Within HSE06 hybrid DFT, wurtzite MgSe [P63mc] (+0.75% uniaxial strain along [1-100]) is found to have a calculated lowest direct bandgap of 3.612 eV, a total energy per atom referenced to zero strain of 0.234 meV per atom and a uniaxial stress (tension positive) of 0.363 GPa. As measured, unstrained MgSe (zinc blende, F-43m) has a band gap of 4.05 eV (300 K).
MoPd₃ [R-3m] ([1-100], [11-20] shear strain component = +2.25%) was studied in DFT-LDA, where its DOS within ~0.2 eV of EF equals 0.981 states/eV per atom, its mean Fermi speed equals 4.061 10⁵ m/s, its total energy per atom referenced to zero strain equals 1.490 meV per atom and its shear stress τ equals 1.230 GPa.